In2AlBP4 (space group Cm)
functional: LDA
theoretical band gap: 0.3 eV